Calculated properties

Q: What does DFT-PBE give for neutral interstitial nitrogen in Ti8C5 (space group R-3m) (26-site supercell, μ_Ti at the Ti-rich limit) (remark: doubtful: it includes the strain energy of another functional's geometry)?
A: The ΔEf is -3.75 eV.